Task: estimate the HSE06 on r²SCAN geometries result for O substituting for Si at the (111) coherent twin boundary in SiC in F-43m (rotation-type twin, total supercell charge 0) (remark: not checked against measurements; the reference site may not be converged).
Answer: segregation energy (on the site nearest the fault plane, negative if bound) -0.003 eV

Task: estimate the RPBE on r²SCAN geometries result for Nb on Rh's site at the coherent twin boundary on (111) in Rh in Fm-3m (remark: not checked against measurements).
Answer: segregation energy (on the site nearest the fault plane, negative if bound) -0.053 eV and segregation energy (on the lowest site near the fault, negative if bound) -0.108 eV

Task: estimate the r²SCAN (VASP) result for Sn substituting for P at the (111) coherent twin boundary in InP in F-43m (rotation-type twin, total supercell charge -1) (remark: not checked against measurements; uncertain by about 0.005 eV from the potential step across the fault).
Answer: segregation energy (on the site nearest the fault plane, negative if bound, from the side of the polar fault on which the guest's energy is lower) 0.010 eV and segregation energy (on the lowest site near the fault, negative if bound, from the side of the polar fault on which the guest's energy is lower) 0.006 eV

Q: What does r²SCAN+rVV10 on rescaled rev-vdW-DF2 geometries give for I in place of one N atom in the top plane of the TiN(100) surface (I shifts off the site during geometry optimization) (remark: the same calculation in rev-vdW-DF2 missed its lab check on pure metals; run without spin, though it may be magnetic; reference state: run without spin, though it may be magnetic)?
A: The segregation energy (from the like site 4.3 Å deep, negative if this site is favored) is -11.56 eV.

Task: estimate the r²SCAN (VASP) result for Al on Sc's site at the coherent twin boundary on (111) in Al3Sc in Pm-3m (a mirror twin) (remark: not checked against measurements).
Answer: segregation energy (on the site nearest the fault plane, negative if bound) -0.156 eV and change in the fault energy per 1% of sites (of the Sc sites, estimated for a dilute random solution) -2.6 mJ/m²

Task: estimate the PBEsol on rescaled r²SCAN geometries (VASP) result for Ca substituting for Al at the (111) coherent twin boundary in Al in Fm-3m (remark: not checked against measurements; the reference site may not be converged).
Answer: segregation energy (on the site nearest the fault plane, negative if bound) -0.041 eV and segregation energy (on the lowest site near the fault, negative if bound) -0.118 eV

Q: What does PBEsol on rescaled r²SCAN geometries (VASP) give for As on Ge's site at the coherent twin boundary on (111) in Ge in Fd-3m (charge 0, with its carrier, as in a heavily doped crystal) (remark: not checked against measurements)?
A: The segregation energy (on the site nearest the fault plane, negative if bound) is -0.038 eV.

Q: What does PBEsol on rescaled r²SCAN geometries (VASP) give for As-site Sn at the (111) ESF in GaAs in F-43m (charge state -1) (remark: not checked against measurements; uncertain by about 0.005 eV from the potential step across the fault)?
A: The segregation energy (on the site nearest the fault plane, negative if bound, from the side of the polar fault on which the guest's energy is lower) is 0.006 eV and the segregation energy (on the lowest site near the fault, negative if bound, from the side of the polar fault on which the guest's energy is lower) is -0.005 eV.

Q: What does r²SCAN (VASP) give for S substituting for Sb at the (110) antiphase boundary in GaSb in F-43m (charge state +1) (remark: not checked against measurements)?
A: The segregation energy (on the site nearest the fault plane, negative if bound) is 0.358 eV and the segregation energy (on the lowest site near the fault, negative if bound) is -0.039 eV.

Q: What does RPBE on r²SCAN geometries give for Cu substituting for Al at the (110) antiphase boundary in RhAl in Pm-3m (1/2[1-11] shift, after a sideways translation away from the ideal geometry) (remark: not checked against measurements)?
A: The segregation energy (on the site nearest the fault plane, negative if bound) is 0.520 eV and the segregation energy (on the lowest site near the fault, negative if bound) is 0.274 eV.

Task: estimate the HSE06 on r²SCAN geometries (VASP) result for substitutional B on the Si site at the (111) intrinsic stacking fault in Si in Fd-3m (q = 0, including its carrier, as in heavily doped material) (remark: not checked against measurements; the cell has little or no gap; may be wrong, to judge by measurements).
Answer: segregation energy (on the site nearest the fault plane, negative if bound) -0.023 eV and segregation energy (on the lowest site near the fault, negative if bound) -0.042 eV

Q: What does HSE06 on r²SCAN geometries (VASP) give for As substituting for P at the (111) coherent twin boundary in BP in F-43m (rotation-type twin, total supercell charge 0) (remark: not checked against measurements)?
A: The segregation energy (on the site nearest the fault plane, negative if bound) is -0.045 eV.

Task: estimate the RPBE on r²SCAN geometries result for interstitial N atom at a coherent twin interface on the (111) plane of Ru in Fm-3m (remark: not checked against measurements).
Answer: segregation energy (on the lowest site in the fault, negative if bound) 0.805 eV and segregation energy (on the lowest site near the fault, negative if bound) 0.052 eV

Q: What does RPBE on rescaled rev-vdW-DF2 geometries give for O in place of one Si atom in the top plane of the Si-terminated CoSi2(111) surface (O relaxes off the site) (remark: the same calculation in rev-vdW-DF2 missed its lab check on pure metals; the thin clean slab is slightly more stable with its upper planes slid; reference state: in this small cell a structure with slid planes lies lower)?
A: The segregation energy (from the like site 6.1 Å deep, negative if this site is favored) is -1.41 eV.

Task: estimate the PBEsol on r²SCAN geometries result for interstitial Na at the intrinsic stacking fault on (111) in BN in F-43m (charge +1) (remark: not checked against measurements).
Answer: segregation energy (on the lowest site in the fault, negative if bound, from the side of the polar fault on which the guest's energy is lower) -1.959 eV

Q: What does RPBE on r²SCAN geometries give for substitutional Ta on the Ag site at the (111) intrinsic stacking fault in Ag in Fm-3m (remark: not checked against measurements)?
A: The segregation energy (on the site nearest the fault plane, negative if bound) is 0.051 eV and the segregation energy (on the lowest site near the fault, negative if bound) is 0.006 eV.